Simulation summary

Fe4CoGa (110) [P4/mmm, No. 123], 8.1 Å film; HSE12s; calculated energy gap 0.00 eV
Pt2SnGeSe2 [P21, No. 4]; r²SCAN0; calculated energy gap 1.58 eV